Q: What does GGA-PBEsol give for L10 FeNi (-3% uniaxial strain along [110], other dimensions held) (remark: without LO-TO splitting)?
A: The ω<sub>max</sub>(Γ) is 316 cm^-1.

In the lab, unstrained SrF2 (fluorite, Fm-3m) shows a highest zone-centre phonon of 383 cm⁻¹ (300 K).
Task: estimate the GGA-PBE result for cubic SrF2 in Fm-3m (-0.5% biaxial strain in the (110) plane) (remark: without LO-TO splitting).
Answer: ω<sub>max</sub>(Γ) 275 cm^-1

Q: What does PBE+rVV10L give for hcp lead (remark: without LO-TO splitting)?
A: The ω<sub>max</sub>(Γ) is 72 cm^-1.

Task: estimate the GGA-PBEsol result for SnSi in F-43m (-1.5% biaxial strain in the (111) plane) (remark: without LO-TO splitting).
Answer: ω<sub>max</sub>(Γ) 353 cm^-1